Formula & Symmetry & System & Functional & Remark & net spin moment [μB/atom] \\
\hline
Al4Co5Ge & P4/mmm & - & DFT-PBEsol & - & 0.13 \\
Ru8Mn4SbAs3 & Pm-3m & [001] axis strained uniaxially by -2.25% & vdW-DF & - & 1.00 \\
Cs2KVBr6 & Fm-3m & spins alternating (001) planes & PBEsol+SOC & - & 0.00 \\
CoCrGe & P-62m & - & DFT-r2SCAN & doubtful: it relaxed to a cell whose proportions differ from the given one's by over 8% & 1.39 \\
NiCo2Fe5 & R3m & ε_biax = +2.4% in the (0001) plane & DFT-r2SCAN & - & 2.35 \\
VTiO4 & Pmn2_1 & - & DFT-HSE06 & - & 0.17 \\
FeS6F2 & P-1 & collinear AFM, moments changing sign from one (100) plane to the next & r2SCAN+rVV10 & - & 0.00 \\
IrCo3N & Pm-3m & - & HSE12 & - & 1.39 \\
GaPdRhNi & F-43m & - & revTPSS & - & 0.24 \\
Mn2CoPd9 & I4/mmm & I4/mmm order with 67% unlike pairs & EV93 & - & 1.03 \\
Ni2AuCuCo & P4mm & +1.6% biaxial strain parallel to (001), zero out-of-plane strain & DFT-r2SCAN & - & 0.59 \\
Cr3Ti2Sc & P4/mmm & ε_biax = +3.6% in the (001) plane & DFT-PBEsol & doubtful & 0.00 \\
MoV2TaO6 & R3 & +1.6% biaxial strain parallel to (0001), zero out-of-plane strain & DFT (LDA) & doubtful: the cells may differ in a second way, such as a distortion that only some of them made, so their differences needn't come from the stated change & 0.31 \\
LaCmBr3Cl3 & P-6 & +1.5% uniaxial strain along [11-20] & DFT-HSE06 & - & 0.88 \\
RuPrNaH6 & F-43m & - & HSEsol & - & 0.22 \\
AlCoU & P-62m & ε_biax = +2.25% in the (0001) plane & DFT-PBEsol & - & 0.35 \\